Calculated properties

When FePdPt (P4/mmm) is calculated with r²SCAN, the energy released upon reaction with solid S is 0.83 eV/atom.